compound	system	theory	remark	result
S solutes at the symmetric Σ11 (332)[1-10] tilt boundary in fcc Cu	interstitial, 3.34 solute atoms per nm²	r2SCAN + Landauer transport	this method missed its lab check on pure metals' clean boundaries; may not be converged	increase in resistance-area product over the clean boundary 0.28 fΩ m²; area-specific resistance 0.462 fΩ m²; 1 − T̄ (T̄ = mean electron transmission probability) 34.2 %; Landauer G/A 0.7390 ×10¹⁵ S/m²
InGaZnO4 (amorphous, 6.9 surface OH per nm²)	surface Zn atom (bonded to 3 O, and to F of the adsorbate; 1.2 Å below the adsorbate-free surface's top heavy atom) beside reacted MoF6 (turned into F6MoO (with O from the slab, on In and Zn)), coverage 0.86 per nm²	PBEsol ΔSCF on r2SCAN+rVV10 geometries	its lab check passed, but had no case like this; one small patch, and a learned potential made the glass; the surface is metastable, as it has a lower form; other products may be lower	XPS chemical shift of Zn 2p3/2 from the substrate component 1.04 eV
wz-GaN with a cation-site In concentration of 16.7%	(0001) film at -1% biaxial strain, one quasi-random Ga40In8N48 cell, single domain	r2SCAN+rVV10	not checked against measurements	piezoelectric modulus e33 0.78 C/m2; piezoelectric modulus e31 -0.58 C/m2; piezoelectric modulus e15 -0.39 C/m2; clamped-film piezoelectric coefficient e31,f -0.79 C/m2
clean Ru(0001)	band of the Mo-Cl stretch of Cl bonded to Mo and Ru (one mode per cell) at the reacting site after the step MoOCl4 → MoOCl3* + Cl*, 1.0 nm² cell	PBEsol	not checked against measurements; the product may have lower forms	IR intensity per cell from the dynamic dipole normal to the surface 1.5 km/mol
amorphous In-Ga-Zn oxide (In:Ga:Zn = 5:1:6)	O atom (bonded to 2 In and 2 Zn; 3.11 Å from the defect) at interstitial H (charge +1; as a hydroxyl; nearest metals Zn at 2.4 Å, Zn at 2.6 Å, In at 2.7 Å, In at 2.9 Å and Zn at 3.0 Å)	LAK on r2SCAN geometries	such values missed their lab check; a learned potential made the glass	NQCC C_Q for ¹⁷O -2.33 MHz
amorphous indium gallium zinc oxide with an atomic ratio of In:Ga:Zn = 1:1:4	Ga atom (bonded to 4 O at 1.83 to 1.87 Å), defect-free, quenched sample 2	r2SCAN	such values missed their lab check; a learned potential made the glass	⁷¹Ga NMR quadrupolar coupling parameter C_Q 14.7 MHz; electric-field-gradient (EFG) asymmetry η 0.28
Si-Si bond-breaking attack of HF2⁻(aq) on the Si(SiH3)(OH)2-SiH3 cluster model of silicon	3 further explicit waters, etchant at 1 mol/L, associative path	ωB97M-V/SMD//B3LYP-D4	this method missed its lab check; in ωB97M-V/SMD it lies below a neighboring minimum, so is no barrier from that side	Gibbs free energy of TS3 (H transfer) relative to the separated reactants at 25 °C 34.7 kJ/mol
dissociative electron attachment to gas-phase MnCl(CO)4 yielding Cl⁻ and Mn(CO)4	-	B2GP-PLYP-D3(BJ)//ωB97X-D3(BJ)	not checked against measurements; a ground state's spin is unsure; spin-contaminated	thermodynamic threshold (T = 0 K) 0.43 eV
a-SiBCN containing 8 at.% H (Si28B24N54C8H10 cell)	reaction Si-C + H2 → Si-H + H-C of one molecule with one Si-C bond, at one 1.77 Å bond picked for a low transition state and for a low product, with the attacked Si bonded to 2 N and 1 C, and the leaving C to 1 B and 2 Si at angles of 110° and 117° to the bond	PBE0-D3(BJ) on r2SCAN+rVV10 geometries	the glass is a bond-switching model; this glass's gap and easiest reactions may be those of defects	calculated E_g(Γ) before the molecule arrives 4.09 eV; calculated E_g (supercell, Γ, pre-reaction complex) 4.08 eV
gaseous BF3(NHMe2)	-	PBE0-D3(BJ)	-	dipole moment 6.18 D; E_HOMO -9.72 eV; calculated HOMO–LUMO gap 9.13 eV; zero point energy 288.2 kJ/mol; molar entropy under standard conditions of pressure, 298 K 357 J/(mol K); harmonic wavenumber of the strongest infrared band 904 cm⁻¹
hydroxylated monoclinic ZrO2(-111), with 2.3 terminal OH, 2.3 bridging OH and 2.3 H2O per nm²	reaction O-H* + GaMe3 → O-GaMe2* + CH4 (first ligand exchange), 1.33 nm² cell	HSE06-D3(BJ)//r2SCAN+rVV10	r2SCAN+rVV10 missed its lab check on barriers	transition state energy with respect to the isolated reactants -0.39 eV; reverse barrier from the adsorbed products 2.01 eV
aluminum segregated at the Mo(001)∥TiN(001) coincidence interface	one solute atom per 0.79 nm², matched at 8:9 surface cells, rotated by 45°, TiN strained by -0.7% and -0.7%	r2SCAN	not checked against measurements; an idealized interface, with no sites tried inside the TiN	impurity segregation energy from substitutional solution in bulk molybdenum, energetically most favourable site (negative if bound) -1.02 eV
gas-phase dissociative ionization e⁻ + InCl(OEt) → In(OEt)⁺ + Cl + 2 e⁻	-	CCSD(T)//ωB97X-D3(BJ)	not checked against measurements	thermodynamic threshold (T = 0 K) 10.28 eV
clean 2×1-reconstructed Si(001) surface	band of the Ge-Si stretch of SiH2 bonded to Ge and Si (mixed with the rock of SiH2 bonded to Ge and Si; rock of SiH3 bonded to Si; 2 modes per cell) at the reacting site after the step Si2H6(g) → Si2H5* + H* (at neighbouring atoms of two dimers in one row (bare Si and bare Ge)), 2.4 nm² cell	PBEsol	the product may have lower forms	mean length of the bonds involved in the stretch 2.381 Å
amorphous Ga-Zn oxide (Ga:Zn = 1:1)	O atom (bonded to 1 Ga and 2 Zn; 3.96 Å from the defect) at interstitial H (charge +1; as a hydroxyl; nearest metals Ga at 2.2 Å, Zn at 2.4 Å, Zn at 2.5 Å, Zn at 2.6 Å and Ga at 2.7 Å)	LAK on r2SCAN geometries	such values missed their lab check; a learned potential made the glass	NQCC C_Q for ¹⁷O 4.08 MHz
clean Pt(111)	bis(tert-butylimido)bis(dimethylamido)molybdenum adsorbed, 1.07 nm² cell	r2SCAN+rVV10	its electronic state is in doubt	shift in the slab cell's dipole moment caused by adsorption (positive end towards vacuum counted as positive) 1.41 e Å; change in work function upon adsorption -2.39 eV; ZPE correction to the adsorption energy 0.10 eV; entropy of adsorption in the harmonic approximation at 250 °C and 1 bar -315 J/(mol K)